Within PBE0-D3(BJ)//ωB97X-D3(BJ), the Al(CH3)3···SiF(OSiH3)3 reactant complex on the gas-phase pathway to Al(CH3)2F + Si(CH3)(OSiH3)3 (singlet; second reactant: a molecular model of a fluoride; surface modeled: silica) (remark: not checked against measurements) is found to have a relative enthalpy ΔH at 298 K (isolated reactants taken as zero) of -50.8 kJ mol⁻¹.

the reactant complex of the gas-phase reaction HfCpCl3 + Si(NH2)(OSiH3)3 → Hf(NH2)Cl3 + Si(OSiH3)3(cyclo[CHCHCHCHCH]) (singlet; second reactant: a molecular model of an amino group on oxide; surface modeled: silicon oxynitride) was studied in ωB97M-V//ωB97X-D3(BJ) (remark: not checked against measurements), where its relative enthalpy ΔH at 298 K (isolated reactants taken as zero) equals -62.4 kJ mol⁻¹.

Within ωB97M-V//ωB97X-D3(BJ), the reactant complex of the gas-phase reaction Ru(C2H5)Cp(CO) + B(OH)(OSiH3)2 → RuH(OB(OSiH3)2)(C2H5)Cp(CO) (singlet; second reactant: a molecular model of boron's hydroxyl; surface modeled: silica) (remark: not checked against measurements) is found to have a relative enthalpy ΔH at 298 K (isolated reactants taken as zero) of -32.6 kJ mol⁻¹.

the initial complex of SiH3N(CH3)2 with BH3 on the gas-phase ligand-exchange pathway to SiH4 + BH2N(CH3)2 (singlet) was studied in r2SCAN-D4//ωB97X-D3(BJ) (remark: not checked against measurements), where its relative enthalpy ΔH at 298 K (isolated reactants taken as zero) equals -136.5 kJ mol⁻¹.

the MoO2Br2···Si(OCH3)(OSiH3)3 precursor complex en route to MoO(OSi(OSiH3)3)(CH3O)Br2 in the gas phase (singlet; second reactant: a molecular model of a methoxy group; surface modeled: silica) was studied in r2SCAN-D4//ωB97X-D3(BJ) (remark: not checked against measurements), where its relative enthalpy ΔH at 298 K (isolated reactants taken as zero) equals -39.9 kJ mol⁻¹.

Within ωB97M-V//ωB97X-D3(BJ), the product complex of the gas-phase reaction CoCp(CO)2 + C6H5OH → Co(OC6H5)(CO)2 + CpH (singlet; second reactant: a molecular model of a phenolic hydroxyl; surface modeled: an oxidised carbon mask, or a resist) (remark: not checked against measurements) is found to have a relative enthalpy ΔH at 298 K (isolated reactants taken as zero) of 106.1 kJ mol⁻¹.

Within r2SCAN-D4//ωB97X-D3(BJ), the reactant complex of the gas-phase ligand exchange MoH2Cp2 + AlI3 → MoHCp2I + AlHI2 (singlet) (remark: not checked against measurements) is found to have a relative enthalpy ΔH at 298 K (isolated reactants taken as zero) of -121.7 kJ mol⁻¹.

the MoO2Br2···Si(OH)(NH2)3 precursor complex en route to MoO(OSi(NH2)3)(OH)Br2 in the gas phase (singlet; second reactant: a molecular model of a silanol on nitride; surface modeled: silicon nitride) was studied in PW6B95-D3(BJ)//ωB97X-D3(BJ) (remark: not checked against measurements), where its relative enthalpy ΔH at 298 K (isolated reactants taken as zero) equals -77.0 kJ mol⁻¹.

Within PW6B95-D3(BJ)//ωB97X-D3(BJ), the product complex (PC) for the ligand exchange TiF4(g) + AlH(CH3)2(g) → TiHF3(g) + Al(CH3)2F(g) (singlet) (remark: not checked against measurements) is found to have a relative enthalpy ΔH at 298 K (isolated reactants taken as zero) of -117.5 kJ mol⁻¹.

Within PBE0-D3(BJ)//ωB97X-D3(BJ), the product complex of the gas-phase silylation Ru(acac)2(CO)2 + SiH4 → Ru(SiH3)(acac)(CO)2 + Hacac (singlet; Hacac: acetylacetone (enol), acac: acetylacetonate) (remark: not checked against measurements) is found to have a relative enthalpy ΔH at 298 K (isolated reactants taken as zero) of -41.4 kJ mol⁻¹.

the product complex of the gas-phase protolysis MoCp(CO)2(NO) + HI → MoI(CO)2(NO) + CpH (singlet) was studied in ωB97M-V//ωB97X-D3(BJ) (remark: not checked against measurements), where its relative enthalpy ΔH at 298 K (isolated reactants taken as zero) equals 17.8 kJ mol⁻¹.

Within PW6B95-D3(BJ)//ωB97X-D3(BJ), the product complex of the gas-phase protolysis Pt(CH2CHCH2)2 + CH3OH → Pt(CH2CHCH2)(CH3O) + CH3CHCH2 (singlet) (remark: not checked against measurements) is found to have a relative enthalpy ΔH at 298 K (isolated reactants taken as zero) of -4.9 kJ mol⁻¹.

the initial complex formed between MoCl4 and SiCl2 in the gas phase en route to the insertion product Mo(SiCl3)Cl3 (triplet) was studied in PW6B95-D3(BJ)//ωB97X-D3(BJ) (remark: not checked against measurements), where its relative enthalpy ΔH at 298 K (isolated reactants taken as zero) equals -40.2 kJ mol⁻¹.

Within ωB97M-V//ωB97X-D3(BJ), the product complex (PC) for the ligand exchange CoCl2(g) + AlH3(g) → CoHCl(g) + AlH2Cl(g) (quartet) (remark: not checked against measurements) is found to have a relative enthalpy ΔH at 298 K (isolated reactants taken as zero) of -154.4 kJ mol⁻¹.

Within PW6B95-D3(BJ)//ωB97X-D3(BJ), the product complex of the gas-phase abstraction WCl6 + CH3 → WCl5 + CH3Cl (doublet) (remark: not checked against measurements; strong spin-orbit coupling is left out) is found to have a relative enthalpy ΔH at 298 K (isolated reactants taken as zero) of -162.9 kJ mol⁻¹.

the encounter complex in the gas-phase formation of MoH(OSiH2OSiH2OH)(CO)5 from Mo(CO)5 and HOSiH2OSiH2OH (singlet; second reactant: a molecular model of a pair of neighbouring silanols; surface modeled: silica) was studied in ωB97M-V//ωB97X-D3(BJ) (remark: not checked against measurements), where its relative enthalpy ΔH at 298 K (isolated reactants taken as zero) equals -91.5 kJ mol⁻¹.

Within PBE0-D3(BJ)//ωB97X-D3(BJ), the product complex (PC) for the ligand exchange NbF5(g) + Si2H6(g) → NbHF4(g) + SiH3SiH2F(g) (singlet) (remark: not checked against measurements) is found to have a relative enthalpy ΔH at 298 K (isolated reactants taken as zero) of 23.4 kJ mol⁻¹.

Within r2SCAN-D4//ωB97X-D3(BJ), the reactant complex of the gas-phase oxidative addition Rh(MeCp) + HCl → RhH(MeCp)Cl (triplet) (remark: not checked against measurements) is found to have a relative enthalpy ΔH at 298 K (isolated reactants taken as zero) of -67.2 kJ mol⁻¹.

the reactant complex of the gas-phase reaction HfCl4 + Si(OH)2(OSiH3)2 → Hf(OSi(OH)(OSiH3)2)Cl3 + HCl (singlet; second reactant: a molecular model of a geminal silanol; surface modeled: silica) was studied in ωB97M-V//ωB97X-D3(BJ) (remark: not checked against measurements), where its relative enthalpy ΔH at 298 K (isolated reactants taken as zero) equals -90.8 kJ mol⁻¹.

the initial complex of ScCl3 with Si2H6 on the gas-phase ligand-exchange pathway to ScHCl2 + SiH3SiH2Cl (singlet) was studied in PBE0-D3(BJ)//ωB97X-D3(BJ) (remark: not checked against measurements), where its relative enthalpy ΔH at 298 K (isolated reactants taken as zero) equals -48.8 kJ mol⁻¹.

the reactant complex for Al(CH3)3 + SiH3NHSiH3 → Al(N(SiH3)2)(CH3)2 + CH4 in the gas phase (singlet; second reactant: a molecular model of an imide bridge; surface modeled: silicon nitride) was studied in PW6B95-D3(BJ)//ωB97X-D3(BJ) (remark: not checked against measurements), where its relative enthalpy ΔH at 298 K (isolated reactants taken as zero) equals -71.0 kJ mol⁻¹.

the initial complex formed between NbCl5 and SiH2 in the gas phase en route to the insertion product Nb(SiH2Cl)Cl4 (singlet) was studied in PW6B95-D3(BJ)//ωB97X-D3(BJ) (remark: not checked against measurements), where its relative enthalpy ΔH at 298 K (isolated reactants taken as zero) equals -125.4 kJ mol⁻¹.

Within PBE0-D3(BJ)//ωB97X-D3(BJ), a reaction intermediate of BF3 + AlCl3 → BClF2 + AlCl2F (ligand exchange, gas phase) (singlet, with both the old and the new bonds) (remark: not checked against measurements) is found to have a relative enthalpy ΔH at 298 K (isolated reactants taken as zero) of -37.7 kJ mol⁻¹.

Within ωB97M-V//ωB97X-D3(BJ), a reaction intermediate of WOCl4 + AlH3 → WH(O)Cl3 + AlH2Cl (ligand exchange, gas phase) (singlet, with both the old and the new bonds) (remark: not checked against measurements) is found to have a relative enthalpy ΔH at 298 K (isolated reactants taken as zero) of -95.3 kJ mol⁻¹.